First-principles data

We ran r2SCAN meta-GGA on Al at the Σ13 (510)[001] symmetric tilt grain boundary in bcc Mo (one solute atom per 0.76 nm²) (remark: this method missed its lab check) and found that its lowest segregation energy, referenced to a substitutional site in bulk Mo (negative values favour segregation) is -0.31 eV.